formula	symmetry	functional	remark	result
Co6 Mo1 Ta1	Pmm2, #25	r2SCAN	-	cell volume per atom 12.1 Å^3/atom
La4PtAg3	Pmm2	r2SCAN	-	D(E_F) 0.88 per eV per atom
S3 Tb2	Pnma, #62	r2SCAN	-	hole effective mass along the a axis 0.61 m_0; hole effective mass along the c axis 0.99 m_0; hole effective mass along [010] 1.1 m_0
Ta2NiRh	I4/mmm	r2SCAN	-	formation energy per atom -0.32 eV/atom
RbKSiSeS2	C2/m	r2SCAN+rVV10	-	energy offset between the first and second valence bands 0.06 eV
Mg1 Ni1 Rh1 Ti1	F-43m, #216	r2SCAN	elastically unstable	mass density 6.93 g/cm³
Hf1 Se6 Tl2 Y2	C2/m, #12	r2SCAN+rVV10	-	calculated E_g 1.37 eV
Sc2Pt2Al3Si	Cm	r2SCAN	-	formation energy per atom -1.03 eV/atom
La4 Si1 Te3	I4/mmm, #139	r2SCAN+rVV10	-	formation energy per atom -1.62 eV/atom
Cu3 Sb1 Se4	I-42m, #121	r2SCAN	-	ħω_p (intraband, unscreened) 1.80 eV; minimum unscreened plasma energy over polarizations 1.52 eV; first (lowest) plasmon energy 17.46 eV; percentage of solar radiation absorbed by an opaque slab 66 %; light transmittance τ_v of a 10 nm layer 48 %; width of the photon-energy range with hyperbolic dispersion 0.00 eV
Cd1 O5 Zn4	I-4m2, #119	HSE06	-	calculated direct gap E_g^dir 1.89 eV; calculated band gap including spin-orbit coupling 1.87 eV
H7 Na1 O16 S4	P1, #1	r2SCAN+rVV10	-	shear modulus μ 11.4 GPa; Young's modulus 28.9 GPa; Poisson's ratio ν 0.27; mass density 2.28 g/cm³; bulk modulus under hydrostatic loading 19.5 GPa; elastic anisotropy index Aᵁ 1.8
Ge2 Ni1 Pt1 Ti2	Pm, #6	r2SCAN	-	convex hull distance ΔE_hull 23 meV atom⁻¹; cohesive energy of the solid 5.42 eV/atom; mass density 8.45 g/cm³; formation energy E_f calculated with spin–orbit coupling (SOC) -0.838 eV/atom
Ba1 Ge1 O4 Sr1	P2_1/m, #11	r2SCAN	-	band gap pressure coefficient 98.3 meV/GPa; calculated change in band gap per unit volumetric strain -5.26 eV; calculated derivative of the smallest direct gap with respect to ln V -5.26 eV; bulk modulus under hydrostatic loading 53.5 GPa
C12H8O4Pb	C2/c, #15	r2SCAN+rVV10	-	Pb 6s orbital occupancy per atom 1.9; Pb 6s-band center vs. VBM (occupied states) -5.37 eV; Pb 6p orbital occupancy per atom 0.9; Pb 6p-band center vs. VBM (occupied states) -2.89 eV; H 1s orbital occupancy per atom 0.7; H 1s-band center vs. VBM (occupied states) -5.64 eV
Li1 O9 Pu2 Rb3	P-3m1, #164	r2SCAN+U	-	formation energy per atom -2.23 eV/atom